Computed values

## HfPdAgAl [F-43m], (110) surface, 9.1 Å film
r2SCAN results
workfunction: 4.13 eV

## SnGe₅Te₆ [No. 8], In dopant on a Ge site (site 4 of 5), substitution level 1/15
MACE-MPA-0 (machine-learned potential) results
substitutional energy: -0.31 eV

## YSc₂Pd₃ intermetallic [No. 123], (110) facet, film 7.1 angstroms in thickness
PET-OMAD-S (machine-learned potential) results
surface formation energy: 1.13 J/m^2

## Ni₅Cu₃ intermetallic [No. 166], neutral Cu on the Ni site (site 2 of 3), 32-atom host supercell, Ni-rich regime
PBEsol results
defect formation energy: -0.20 eV

## barium titanium oxide (Ba₂TiO₄) [No. 14], Hf dopant on a Ti site, substitution level 1/4
HSE06 results
a-axis length: 6.225 Å
lattice constant b: 7.715 Å
length of lattice vector c: 11.93 Å
average of the 4 shortest interatomic distances from the doping site: 1.941 Å
relative change in volume per atom: 2.173 %

## Zr₂NiAl₈ intermetallic [No. 123]
r²SCAN+rVV10 results
electronic DOS in a window of about ±0.4 eV centered on the Fermi energy: 0.347 states/eV per atom

## Ag₂Zn₃Ga₂ intermetallic [No. 12]
r²SCAN+SOC results
electronic DOS in a window of about ±0.2 eV centered on the Fermi energy: 0.275 states/eV per atom

## A15 Ta₃Si [No. 223]
PET-OMat-S (machine-learned potential) results
atomic volume: 16.9 Å³ per atom

## Y₄ZnGa₃ intermetallic [No. 44], (100) facet, film 4.0 angstroms in thickness
HSE06 results
electronic DOS in a window of about ±0.2 eV centered on the Fermi energy: 0.670 states/eV per atom

## (010) SrBiO₂Br surface [No. 11], film 10.6 angstroms in thickness
r2SCAN results
surface formation energy: 0.53 J/m^2

## BaBiSbB₂O₇ [No. 146]
AM05 results
remark: doubtful: it includes the strain energy of another functional's geometry
BaSb₂B₂O₇–BaBi₂B₂O₇ mixing energy (R32 endmembers as reference): 0.452 meV per atom

## Mg₂Ga intermetallic [No. 155], neutral B at an interstitial site, cell size N_atoms = 24
mTASK results
electronic DOS in a window of about ±0.4 eV centered on the Fermi energy: 0.300 states/eV per atom

## Y₃FeAl₃Sn₂ intermetallic [No. 189], (10-10) facet, film 18.6 angstroms in thickness
HSE06 results
electronic DOS in a window of about ±0.2 eV centered on the Fermi energy: 0.243 states/eV per atom

## TaTi₅WCo₅ intermetallic [No. 44]
PBEsol results
average distance from Ta to its 14 nearest neighbors: 2.783 Å

## calcium gold germanide (Ca₅Au₄Ge) [No. 123], (101) facet, film 10.4 angstroms in thickness
SOGGA results
theoretical band gap: 0.00 eV

## NbWMo2C2 [P21], (001) surface, 12.1 Å film
HSE06 results
electronic DOS in a window of about ±0.2 eV centered on the Fermi energy: 0.479 states/eV per atom

## BaRuZnP, (100) film, about 8 Å thick (on the ordered crystal's own axes)
PBEsol results
a-axis length: 3.966 Å
lattice constant b: 11.73 Å
⟨d_NN⟩: 2.552 Å
thickness between the outermost atoms: 6.405 Å

## LaScGeO₅ [No. 15], Ba dopant on a La site, substitution level 1/4
r2SCAN results
theoretical widest band gap in the vicinity of the Fermi level: 3.443 eV
theoretical energy of the lowest unoccupied state relative to the highest occupied state: 1.068 eV

## HfNbZn₂ intermetallic [No. 123], Sc dopant on a Hf site, substitution level 1/8
r²SCAN+SOC results
electronic DOS in a window of about ±0.4 eV centered on the Fermi energy: 0.588 states/eV per atom

## SnHfSi₂O₇ [No. 5], Ge dopant on a Si site, doped with 16.7% germanium
GW (G₀W₀@PBEsol) results
theoretical widest band gap in the vicinity of the Fermi level: 4.573 eV
theoretical energy of the lowest unoccupied state relative to the highest occupied state: 4.573 eV

## Mn₁₃Fe₃ intermetallic [No. 38]
r2SCAN results
remark: doubtful
spin polarisation near the Fermi level: -32.49 %
max. atomic spin moment m_s: 3.932 μB

## V8Zn [I4/mmm], neutral B interstitial, 27-atom cell
LDA results
electronic DOS in a window of about ±0.4 eV centered on the Fermi energy: 1.188 states/eV per atom

## W3MoCrN5 [P3m1], Ta substituting for W (site 2 of 3), 1 in 12
HSE06 results
remark: doubtful: the cell isn't fully relaxed
substitutional energy: -2.85 eV

## LaAc intermetallic [No. 123]
LAK results
remark: doubtful: it includes the strain energy of another functional's geometry
enthalpy of mixing ΔH_mix with respect to pure Fm-3m actinium and Fm-3m lanthanum: -3.066 meV per atom

## LaRh₂CoGa₄ intermetallic [No. 166]
r2SCAN results
electronic DOS in a window of about ±0.2 eV centered on the Fermi energy: 0.389 states/eV per atom

## SrTeO₄, thin (100)-oriented layer, thickness ~8 Å, S replacing the outermost O atoms
PBEsol results
workfunction: 5.28 eV

## Sc₄SnC₂Se [No. 187]
PET-MAD-S 1.6 (machine-learned potential) results
second-order elastic constant C44: 61.90 GPa
Poisson's ratio (Hill): 0.199
isotropic aggregate V_P: 6.157 km s⁻¹
polycrystalline shear wave velocity: 3.776 km s⁻¹
elastic Debye temperature θ_D: 479.6 K

## ordered ScSe₀.₅S₀.₅ [No. 160], neutral Sc vacancy (site 2 of 2), vs. pure elements, 52 atoms/cell
HSE06 results
remark: doubtful: it includes the strain energy of another functional's geometry
defect formation energy: 1.85 eV

## L12 Fe₃Pt [No. 221], Zn dopant on a Pt site, doped with 11.1% zinc
PBEsol results
electronic DOS in a window of about ±0.4 eV centered on the Fermi energy: 1.207 states/eV per atom
spin polarisation near the Fermi level: -25.26 %
total spin moment m_s of the cell: 71.22 μB
max. atomic spin moment m_s: 2.612 μB

## strontium lead selenide (Sr₄PbSe₅) [No. 87], (100) facet, film 14.7 angstroms in thickness
r2SCAN results
surface formation energy: 0.51 J/m^2

## titanium molybdenum germanide (Ti₂MoGe₂) [No. 127]
SevenNet-0 (machine-learned potential) results
atomic volume: 15.9 Å³ per atom

## BaMgAu₂ intermetallic [No. 166], (10-10) facet, film 8.1 angstroms in thickness
HSE06 results
workfunction: 3.10 eV